| compound | space group | system | method | remark | result |
|---|---|---|---|---|---|
| monoclinic HfO2 | - | La-on-Hf substitution complexed with a vacancy on the O sublattice (La_Hf–V_O), most stable geometry for each charge state | hybrid DFT (HSE06) | the supercell may bias an open shell's anisotropy; not checked against measurements | slope of the defect formation energy versus biaxial strain in the (001) plane (tensile positive) for charge state 0 -151 meV/%; strain derivative of the defect formation energy under uniaxial tension along [100], charge state 0 -44 meV/% |
| alpha-quartz SiO2 | P3221 | As on Si's site next to S on O's site, in its lowest form at each charge | hybrid DFT (HSE06) | the supercell may bias an open shell's anisotropy; not checked against measurements | slope of the defect formation energy versus biaxial strain in the (001) plane (tensile positive) for charge state 0 -102 meV/%; strain sensitivity of the defect formation energy under [100] uniaxial tensile stress, signed minimum over orientations (q = 0) -58 meV/%; dE_f/dε for uniaxial stress ∥ [100] (ε > 0 in tension, q = 0, max. over orientations) -41 meV/% |